Calculated properties

Task: estimate the r²SCAN+rVV10 result for CoO(OH) (P2_1/c).
Answer: formation energy -1.29 eV/atom

Task: estimate the r²SCAN+rVV10 result for Gd3SiSe2 (Immm).
Answer: volume 24.9 Å³/atom